Simulation summary

crystal  symmetry  case  theory  remark  result
ZrTiTe4  P2/m  Ge substituting for Te (next to 1 Ti and 2 Zr), 1 in 16  DFT (r2SCAN)  -  density of states within about 0.4 eV of the Fermi level 0.384 states/eV per atom
antiperovskite Cr3GaN  Pm-3m  P substituting for N, 1 in 8  hybrid DFT (HSE06)  -  density of states within about 0.4 eV of the Fermi level 0.570 states/eV per atom
trigonal Pt3Pd3GeSi2  No. 143  neutral Pt-on-Pd antisite (Pt(Pd)), 27 atoms per supercell  DFT-PBEsol  -  density of states within about 0.4 eV of the Fermi level 0.214 states/eV per atom
rhombohedral Ga7Al7O13F  No. 146  -  hybrid DFT (HSE06)  -  density of states within about 0.4 eV of the Fermi level 0.089 states/eV per atom
Ir2CuPd  F222  -  DFT (r2SCAN)  -  density of states within about 0.4 eV of the Fermi level 0.837 states/eV per atom; shear modulus (Hill average) 109.8 GPa; Young's modulus (Hill average) 290.7 GPa; Poisson's ratio (Hill average) 0.323; longitudinal speed of sound in a polycrystal 5.003 km/s; transverse speed of sound in a polycrystal 2.558 km/s
hexagonal WRh5  No. 189  neutral missing Rh atom (v(Rh)) (next to 9 Rh and 3 W), 36 atoms per supercell  hybrid DFT (HSE06)  -  density of states within about 0.4 eV of the Fermi level 0.718 states/eV per atom
cubic LaYRuPd  No. 216  -  hybrid DFT (HSE06)  -  density of states within about 0.4 eV of the Fermi level 0.435 states/eV per atom
luzonite (Cu3AsS4)  -  -  DFT (r2SCAN)  -  density of states within about 0.4 eV of the Fermi level 0.178 states/eV per atom
Sc5Sb4Te  I4/m  -  GAM  -  density of states within about 0.4 eV of the Fermi level 0.335 states/eV per atom
trigonal MnFe2Co2  No. 156  substitutional Al impurity at the Co site (Al(Co)) (site 4 of 4), 25% Al doping  DFT-PBEsol  doubtful  density of states within about 0.4 eV of the Fermi level 1.266 states/eV per atom; spin polarisation near the Fermi level -1.07 %; net spin moment of the cell 5.398 μB; largest spin moment on one atom 1.925 μB
Mg6Ag2Ga  P-3m1  neutral Mg vacancy (next to 4 Ag and 10 Mg), 36-atom cell  DFT-PBEsol  -  density of states within about 0.4 eV of the Fermi level 0.326 states/eV per atom
SrCaSi4  I-4m2  -  OFR2  -  density of states within about 0.4 eV of the Fermi level 0.290 states/eV per atom
VSnS3Te  P3m1  neutral Sn vacancy, 24-atom cell  rVV10  -  density of states within about 0.4 eV of the Fermi level 0.708 states/eV per atom; spin polarisation near the Fermi level 57.06 %; net spin moment of the cell 0.683 μB; largest spin moment on one atom 1.101 μB
trigonal Ir2InO6  No. 162  neutral interstitial N (N(i)), 27 atoms per supercell  mBEEF  -  density of states within about 0.4 eV of the Fermi level 0.489 states/eV per atom; spin polarisation near the Fermi level -21.87 %; net spin moment of the cell 5.554 μB; largest spin moment on one atom 0.829 μB
rhombohedral PtAgBi2O6  No. 146  neutral interstitial H (H(i)), 30 atoms per supercell  DFT (r2SCAN)  doubtful: the average over energy may be far from the value at the Fermi level itself, and can even change the other way  density of states within about 0.4 eV of the Fermi level 0.300 states/eV per atom
orthorhombic Sr5Au2Ag  No. 69  substitutional Cu impurity at the Au site (Cu(Au)) (site 2 of 2), site fraction 1/8  hybrid DFT (HSE06)  -  density of states within about 0.4 eV of the Fermi level 0.534 states/eV per atom
HfZr2O  Pnna  neutral O vacancy, 32-atom cell  r²SCAN+D3(BJ)  -  density of states within about 0.4 eV of the Fermi level 0.545 states/eV per atom
monoclinic ZrAsS  No. 12  neutral interstitial N (N(i)), 30 atoms per supercell  DFT (LDA)  -  density of states within about 0.4 eV of the Fermi level 0.148 states/eV per atom
tetragonal Mg12PtIn3  No. 123  -  AM05  -  density of states within about 0.4 eV of the Fermi level 0.421 states/eV per atom
2H-TaSe2  -  substitutional Pb impurity at the Ta site (Pb(Ta)), 25% Pb doping  r²SCAN+D3(BJ)  -  density of states within about 0.4 eV of the Fermi level 0.671 states/eV per atom
trigonal Ca9In3N2  No. 164  neutral missing N atom (v(N)), 28 atoms per supercell  DFT-PBEsol  -  density of states within about 0.4 eV of the Fermi level 0.829 states/eV per atom
tetragonal La14InSn  No. 123  neutral In interstitial (In(i)), 32 atoms per supercell  DFT-PBEsol  -  density of states within about 0.4 eV of the Fermi level 1.297 states/eV per atom
NbW3Se5Te3  P1  Br substituting for Se (site 5 of 5), 1 in 10  hybrid DFT (HSE06)  -  density of states within about 0.4 eV of the Fermi level 0.255 states/eV per atom
tetragonal Ti2Pd2Au2InAl  No. 115  neutral In-on-Al antisite (In(Al)), 32 atoms per supercell  HISS  -  density of states within about 0.4 eV of the Fermi level 0.406 states/eV per atom
trigonal TiPt3Se8  No. 164  neutral missing Pt atom (v(Pt)) (site 2 of 2), 36 atoms per supercell  r²SCAN+D3(BJ)  -  density of states within about 0.4 eV of the Fermi level 0.281 states/eV per atom
tetragonal LaYAuZn  No. 99  neutral Au interstitial (Au(i)), 32 atoms per supercell  r²SCAN+SOC  -  density of states within about 0.4 eV of the Fermi level 0.737 states/eV per atom
hexagonal FeCoSi  No. 189  neutral missing Fe atom (v(Fe)), 27 atoms per supercell  MS-PBEl  -  density of states within about 0.4 eV of the Fermi level 0.584 states/eV per atom; spin polarisation near the Fermi level -49.29 %; net spin moment of the cell 24.68 μB; largest spin moment on one atom 2.653 μB
trigonal HfCu8In3  No. 156  neutral Hf-on-Cu antisite (Hf(Cu)) (site 4 of 4), 36 atoms per supercell  r²SCAN+SOC  -  density of states within about 0.4 eV of the Fermi level 0.378 states/eV per atom
tetragonal LaTiAlGe2  No. 119  neutral Al-on-La antisite (Al(La)), 25 atoms per supercell  DFT (r2SCAN)  -  density of states within about 0.4 eV of the Fermi level 0.633 states/eV per atom
Au4GaSnSb2  I4/mmm  neutral Ga vacancy, 32-atom cell  hybrid DFT (HSE06)  -  density of states within about 0.4 eV of the Fermi level 0.391 states/eV per atom
hexagonal Ti2IrAl3  No. 194  -  hybrid DFT (HSE06)  -  density of states within about 0.4 eV of the Fermi level 0.403 states/eV per atom; spin polarisation near the Fermi level 25.06 %; largest spin moment on one atom 1.093 μB
hexagonal W2N  No. 194  neutral missing N atom (v(N)), 24 atoms per supercell  DFT-PBEsol  -  density of states within about 0.4 eV of the Fermi level 0.677 states/eV per atom